{"compound": "Hf on Ta's site in amorphous Ta4N", "system": "mean over sites", "method": "RPBE on r2SCAN geometries", "remark": "not checked against measurements; a learned potential made the glass; some hops don't start from their lowest state; sites were chosen for an easy hop of the host's atom", "binding energy to a neighboring Ta vacancy (positive = attractive) [eV]": 0.31, "vacancy-mediated migration barrier into an adjacent Ta vacancy [eV]": 0.38, "ΔQ relative to Ta self-diffusion (ΔE_m − E_b, vacancy mechanism, E_b > 0 for attraction) [eV]": -0.73}
{"compound": "Ga-for-Ta substitution in amorphous Ni50Ta50", "system": "site-averaged", "method": "PBEsol on r2SCAN geometries", "remark": "not checked against measurements; a learned potential made the glass; only 2 sites gave a value; sites were chosen for an easy hop of the host's atom", "binding energy to a neighboring Ta vacancy (positive = attractive) [eV]": -0.01, "vacancy-mediated migration barrier into an adjacent Ta vacancy [eV]": 0.26}
{"compound": "Be-for-Ta substitution in amorphous Ir45Ta55", "system": "site-averaged", "method": "RPBE on r2SCAN geometries", "remark": "not checked against measurements; a learned potential made the glass; only 2 sites gave a value; sites were chosen for an easy hop of the host's atom", "binding energy to a neighboring Ta vacancy (positive = attractive) [eV]": -0.83, "vacancy-mediated migration barrier into an adjacent Ta vacancy [eV]": 0.44}
{"compound": "Be-for-Ta substitution in amorphous Ru37Ta37N26", "system": "site-averaged", "method": "r2SCAN", "remark": "not checked against measurements; a learned potential made the glass; some hops differ from the host atom's; only 2 sites gave a value; sites were chosen for an easy hop of the host's atom", "binding energy to a neighboring Ta vacancy (positive = attractive) [eV]": 0.52}
{"compound": "In-for-Ta substitution in amorphous Ru37Ta37N26", "system": "site-averaged", "method": "r2SCAN", "remark": "not checked against measurements; a learned potential made the glass; some hops differ from the host atom's; only 1 site gave a value; sites were chosen for an easy hop of the host's atom", "binding energy to a neighboring Ta vacancy (positive = attractive) [eV]": 0.28, "ΔQ relative to Ta self-diffusion (ΔE_m − E_b, vacancy mechanism, E_b > 0 for attraction) [eV]": -1.14}
{"compound": "B on Ta's site in amorphous Ta39Al14N47", "system": "mean over sites", "method": "PBEsol on r2SCAN geometries", "remark": "not checked against measurements; a learned potential made the glass; only 1 site gave a value; sites were chosen for an easy hop of the host's atom", "binding energy to a neighboring Ta vacancy (positive = attractive) [eV]": -0.52, "ΔQ relative to Ta self-diffusion (ΔE_m − E_b, vacancy mechanism, E_b > 0 for attraction) [eV]": 0.11}
{"compound": "Zn-for-Ta substitution in amorphous Cu50Ta50", "system": "site-averaged", "method": "r2SCAN", "remark": "not checked against measurements; a learned potential made the glass; only 2 sites gave a value; sites were chosen for an easy hop of the host's atom", "binding energy to a neighboring Ta vacancy (positive = attractive) [eV]": -0.04, "vacancy-mediated migration barrier into an adjacent Ta vacancy [eV]": 0.23}
{"compound": "Zr on Ta's site in amorphous Ta50Si20N30", "system": "mean over sites", "method": "RPBE on r2SCAN geometries", "remark": "not checked against measurements; a learned potential made the glass; sites were chosen for an easy hop of the host's atom", "binding energy to a neighboring Ta vacancy (positive = attractive) [eV]": 0.28, "ΔQ relative to Ta self-diffusion (ΔE_m − E_b, vacancy mechanism, E_b > 0 for attraction) [eV]": -0.72}